Formula & System & Functional & Average Ta–O(ligand) bond length [Å] & Average Ta–O distance to the hydroxo ligands [Å] & Average Ta–OH₂ bond length [Å] & Number of H-bonds donated to outer-shell waters & Hydrogen-bond number N$_{HB}$ (donor: outer waters, acceptor: solute) \\
\hline
aqueous [Ta(SO3)(OH)3(H2O)] & octahedral, singlet, ligand bound by 2 O; ligand, in any protonation state: sulfite & B3LYP-D4/C-PCM with 12 explicit outer waters & 2.117 & 1.895 & 2.254 & 5 & 5 \\
[Ta(O$_{2}$)$_{2}$(OH)(H$_{2}$O)$_{3}$] in water & dodecahedral, singlet, ligand bound by 4 O; ligand, in any protonation state: peroxide & B3LYP-D4/C-PCM with 12 explicit outer waters & 2.010 & 2.032 & 2.206 & 6 & 5 \\